Density, by material and method

Ag2SiO3 (P212121). In the lab it is 6070 kg/m³, or 6.07 g/cm³ (orthorhombic). Calculations give 6.13 g/cm³ with DFT (PBEsol), 6.01 g/cm³ with DFT (r2SCAN) and 5.9 g/cm³ with hybrid DFT (HSE06).

LiAsO3 (C2/c). In the lab it is 3.66 g/cm³ (single crystal, pycnometry). Calculations give 3.72 g/cm³ with DFT (r2SCAN), 3.44 g/cm³ with hybrid DFT (HSE06) and 3.81 g/cm³ with r²SCAN+rVV10.

FeCu2Al7 (P4/mnc). Experiment gives 4.3 g/cm³ (tetragonal, β(FeCu)). Calculations give 4.29 g/cm³ with DFT (r2SCAN).

KFeSi3O8 (P-1). Experiment gives 2.727 g/cm³ (Fe-microcline, 298 K, X-ray diffraction) and 2.712 g/cm³ (microcline type, single crystal). Calculations give 2.71 g/cm³ with r²SCANh and 2.7 g/cm³ with r²SCAN+U.

rutile RhO2. Measurements give 7.2 g/cm³ (tetragonal, 298 K) and 7.19 g/cm³. Calculations give 7.18 g/cm³ with DFT (r2SCAN), 7.026 g/cm³ with DFT (PBE) and 7.298 g/cm³ with DFT (PBEsol).

Ca3InP3 (Pnma). Measurements give 3.25 g/cm³ (orthorhombic, X-ray density). Calculations give 3.27 g/cm³ with r²SCAN+rVV10, 3.32 g/cm³ with HSEsol and 3.22 g/cm³ with DFT (r2SCAN).

RhBr3 (C2/m). Experiment gives 5.56 g/cm³ (monoclinic). Calculations give 5.313 g/cm³ with HSE06+D3 and 5.5 g/cm³ with r²SCAN+rVV10.

wurtzite-stannite Cu2ZnGeS4 (Pmn21). Experiment gives 4.34 g/cm³ (orthorhombic, experimental density) and 4.35 g/cm³ (orthorhombic wurtz-stannite, calculated from X-ray cell). Calculations give 4.31 g/cm³ with hybrid DFT (HSE06), 4.41 g/cm³ with DFT (r2SCAN) and 4.27 g/cm³ with DFT (PBE).

ZrFe4Si2 (P42/mnm). Experiment gives 6.63 g/cm³. Calculations give 6.601 g/cm³ with DFT (r2SCAN) and 7.182 g/cm³ with DFT (PBEsol).

KNdP4O12 (P21). Experiment gives 3.38 g/cm³ (monoclinic, from lattice constants). Calculations give 3.38 g/cm³ with r²SCAN0 and 3.34 g/cm³ with DFT (r2SCAN).

CsMo6Se7 (R-3). In the lab it is 6.33 g/cm³ (X-ray density from lattice parameters). Calculations give 6.09 g/cm³ with DFT (r2SCAN).

TiB (Pnma). Experiment gives 4.5 g/cm³, 4.57 g/cm³, 4.56 g/cm³ and 4.565 g/cm³ (X-ray density). Calculations give 4.572 g/cm³ with DFT (PBE), 4.797 g/cm³ with DFT (LDA) and 4.683 g/cm³ with DFT (PBEsol).

TlMnBr3 (Pnma). In the lab it is 5.73 g/cm³ (NH4CdCl3 type, 298 K, pycnometry) and 5.77 g/cm³ (NH4CdCl3 type, X-ray density). Calculations give 5.87 g/cm³ with HSEsol, 5.61 g/cm³ with r²SCAN+U and 5.86 g/cm³ with r²SCAN+U+rVV10.

Ni3ZnGa3 (Ia-3d). In the lab it is 8.01 g/cm³ (Ga4Ni3 type, X-ray diffraction). Calculations give 8.25 g/cm³ with DFT (r2SCAN).

edgarbaileyite (Hg6Si2O7). Measurements give 9.4 g/cm³ (edgarbaileyite, directly measured). Calculations give 8.9 g/cm³ with DFT (r2SCAN), 9.012 g/cm³ with DFT (PBEsol) and 8.31 g/cm³ with DFT (PBE).

tetragonal PbSnF4. Measurements give 6.57 g/cm³ (tetragonal, X-ray density). Calculations give 6.92 g/cm³ with DFT (PBEsol), 6.84 g/cm³ with DFT (r2SCAN) and 7.12 g/cm³ with r²SCAN+rVV10.